DFT results

Formula; System; Theory; Remark; Infrared intensity I_⊥ (per cell, field perpendicular to the surface plane) [km/mol]
α-cristobalite SiO2(101) slab bearing 4.9 single silanols (≡Si-OH) per square nanometer of surface; "band of the rock of CH3 bonded to Si (mixed with the antisymmetric Si-C stretch of CH3 bonded to Si; the 2nd highest in wavenumber of 3 such; 2 modes per cell) at the reacting site before the step O-SiMe3* + HfCl4 → O-HfCl3* + SiMe3Cl (earlier: SiMe3(NMe2) binds at O-H and loses NMe2 as HNMe2), 1.6 nm² surface cell"; PBEsol; not checked against measurements; 0.2